DFT results

At the rev-vdW-DF2 level, Ti(CH3CH(CH3)O)3 adsorbed on Si-terminated C49-TiSi2(021) (axes a < c < b) shows a nearest-neighbour Ti_ads–Si_surf distance of 2.73 angstrom, a shortest Ti(adsorbate)–Ti(surface) bond length of 2.84 angstrom, a nearest-neighbour O_ads–Si_surf distance of 1.80 angstrom, a maximum C-C bond length within the adsorbate of 1.52 angstrom, a longest Ti-O bond length in the adsorbate of 2.03 angstrom and a longest C-O bond length in the adsorbate of 1.48 angstrom.